1. clean Cu(111), ordered monolayer of the thiol C6HF5S (R-SH → RS* + ½ H2, R = pentafluorophenyl), 3.04 molecules/nm², 1 per cell: r2SCAN+rVV10 on rev-vdW-DF2 geometries (remark: not checked against measurements) work function of the uncoated surface 4.94 eV